At the r2SCAN level, scheelite-type sodium lanthanum double tungstate (space group I-4, #82) shows a valence-band hole effective mass within the ab plane of 2.8 m_e and an effective hole mass along the crystallographic c axis of 20 m_e.
According to r2SCAN+rVV10, CsLiHfSe₃ (space group Cmcm, #63) has an effective mass of holes in the a direction of 0.21 m_e, an effective hole mass along the crystallographic c axis of 0.59 m_e and a hole effective mass along b of 5.9 m_e.
According to r2SCAN+rVV10, C15H17IO3 (space group P-1) has a hole effective mass at 8° from the b axis of 5.2 m_e, an effective mass of holes at 13° to the bc-plane normal of 8.0 m_e and an effective hole mass along a direction tilted 14° from the normal to the a–b plane of 22 m_e.
According to r2SCAN+U, CrTiO₄ (space group P2/c, #13) has a hole effective mass at 9° from [10−1] of 1.2 m_e, a hole effective mass at 3° from [101] of 1.9 m_e and a hole effective mass along b of 4.5 m_e.
According to r2SCAN, Pt₃IrO₈ (space group P6₃mc, #186) has a valence-band hole effective mass within the ab plane of 2.4 m_e.
At the r2SCAN+rVV10 level, RbKIn2Cl4 (space group P2/m) shows an effective mass of holes in the a direction of 4.0 m_e, a hole effective mass along b of 4.2 m_e and an out-of-plane hole effective mass (⊥ ab) of 6.5 m_e.
According to r2SCAN+U, Y₂CoRhO₆ (space group P2₁/c, #14) has an effective hole mass along a direction tilted 13° from the normal to the a–b plane of 2.9 m_e, a hole effective mass along b of 3.8 m_e and an effective mass of holes at 13° to the a-axis of 4.8 m_e.
According to r2SCAN+rVV10, K₂PdPo₂ (space group Immm, #71) has a hole effective mass along b of 0.15 m_e, an effective mass of holes in the a direction of 1.2 m_e and an effective hole mass along the crystallographic c axis of 14 m_e.